| formula | symmetry | method | remark | ΔH$_{mix}$ relative to CoAg$_2$Cu$_2$ (I4/mmm) and CoIn$_2$Cu$_2$ (I4/mmm) [meV/atom] |
|---|---|---|---|---|
| CoInAgCu$_2$ | No. 63 | GGA-PBEsol | doubtful: the cell and its end members may not have kept one structure | -49.76 |